Computed values

crystal; symmetry; system; theory; remark; result
tetragonal rutile tin(IV) oxide; -; Sn-site Be (BeSn), q = -2, Be relaxed off-site, no electron–phonon scattering, defect density 1e20 cm⁻³; HSE06 (partly with r2SCAN force constants) + T-matrix and Boltzmann transport; the same calculation in r2SCAN missed its lab check on dopants that give free carriers; "mean rate of pure mass-difference scattering of phonons by defects at 1.5 THz 0.58 ns⁻¹; mean rate of pure mass-difference scattering of phonons by defects at 2 THz 1.8 ns⁻¹; mean rate of pure mass-difference scattering of phonons by defects at 3 THz 9.2 ns⁻¹; mean rate of pure mass-difference scattering of phonons by defects at 4 THz 29 ns⁻¹; mean rate of pure mass-difference scattering of phonons by defects at 6 THz 63 ns⁻¹; mean rate of pure mass-difference scattering of phonons by defects at 8 THz 33 ns⁻¹"
IGZO; R3m, no. 160; Ga-site vanadium, ordered host, 1×10²⁰ defects per cm³ in charge state +2, excluding free-carrier scattering; PBEsol (partly with r2SCAN force constants) + T-matrix and Boltzmann transport; "the same calculation in r2SCAN missed its lab check on dopants that give free carriers; the real, disordered material conducts heat much less well"; mean rate of pure mass-difference scattering of phonons by defects at 1.5 THz 0.042 ns⁻¹
zinc telluride; -; Te-site O (OTe), neutral charge state, relaxed off-site O, defect density 1e20 cm^-3; HSE06 (partly with r2SCAN force constants) + T-matrix and Boltzmann transport; the same calculation in r2SCAN missed its lab check; "mean rate of pure mass-difference scattering of phonons by defects at 0.5 THz 0.065 ns⁻¹; mean rate of pure mass-difference scattering of phonons by defects at 1 THz 1.1 ns⁻¹; mean rate of pure mass-difference scattering of phonons by defects at 1.5 THz 8.2 ns⁻¹; mean rate of pure mass-difference scattering of phonons by defects at 2 THz 31 ns⁻¹"
baddeleyite (zirconium oxide); -; O-site H (HO), O_3c site, defect charge -1, N_def = 1×10²⁰ cm⁻³, scattering by carriers omitted; r2SCAN + T-matrix and Boltzmann transport; "this method missed its lab check on dopants that give free carriers; the change in the bonds probably reaches beyond the atoms calculated; the host's anharmonic force constants fit less well than usual; sensitive to a small gap between the defect's levels"; "mean rate of pure mass-difference scattering of phonons by defects at 1.5 THz 0.016 ns⁻¹; mean rate of pure mass-difference scattering of phonons by defects at 2 THz 0.050 ns⁻¹; mean rate of pure mass-difference scattering of phonons by defects at 3 THz 0.32 ns⁻¹; mean rate of pure mass-difference scattering of phonons by defects at 4 THz 3.5 ns⁻¹; mean rate of pure mass-difference scattering of phonons by defects at 6 THz 9.7 ns⁻¹; mean rate of pure mass-difference scattering of phonons by defects at 8 THz 24 ns⁻¹"
indium monoarsenide; -; In-site Nb (NbIn), charge state +1, 1 unpaired electron, free-carrier scattering neglected, defect concentration 1 × 10²⁰ cm⁻³; HSE06 (partly with r2SCAN force constants) + T-matrix and Boltzmann transport; "the same calculation in r2SCAN missed its lab check on dopants that give free carriers; leaves out scattering by the defect's spin or reorientation; from a small supercell, whose images affect the defect strongly"; "mean rate of pure mass-difference scattering of phonons by defects at 0.5 THz 0.0021 ns⁻¹; mean rate of pure mass-difference scattering of phonons by defects at 1 THz 0.052 ns⁻¹; mean rate of pure mass-difference scattering of phonons by defects at 1.5 THz 0.82 ns⁻¹; mean rate of pure mass-difference scattering of phonons by defects at 2 THz 2.8 ns⁻¹"
zincblende aluminum monophosphide; F-43m, no. 216; Al-site Fe (FeAl), neutral defect with 5 unpaired electrons, concentration 1 × 10²⁰ cm⁻³; r2SCAN + T-matrix and Boltzmann transport; "this method missed its lab check; leaves out scattering by the defect's spin or reorientation"; "mean rate of pure mass-difference scattering of phonons by defects at 1 THz 0.041 ns⁻¹; mean rate of pure mass-difference scattering of phonons by defects at 1.5 THz 0.25 ns⁻¹; mean rate of pure mass-difference scattering of phonons by defects at 2 THz 1.1 ns⁻¹; mean rate of pure mass-difference scattering of phonons by defects at 3 THz 16 ns⁻¹; mean rate of pure mass-difference scattering of phonons by defects at 4 THz 46 ns⁻¹; mean rate of pure mass-difference scattering of phonons by defects at 6 THz 26 ns⁻¹"
β-gallia; -; Ga-site Ir (IrGa), 1 × 10²⁰ charge-neutral defects per cm³ on octahedral gallium sites; HSE06 (partly with r2SCAN force constants) + T-matrix and Boltzmann transport; "the same calculation in r2SCAN missed its lab check; the longest shear waves are probably too slow"; mean rate of pure mass-difference scattering of phonons by defects at 1 THz 0.29 ns⁻¹
zinc monoxide; -; O-site Br (BrO), defects of charge +1 at 1 × 10²⁰ cm⁻³, no scattering by free electrons or holes; r2SCAN + T-matrix and Boltzmann transport; "this method missed its lab check on dopants that give free carriers; the longest shear waves are probably too slow"; "mean rate of pure mass-difference scattering of phonons by defects at 0.5 THz 0.012 ns⁻¹; mean rate of pure mass-difference scattering of phonons by defects at 1 THz 0.18 ns⁻¹"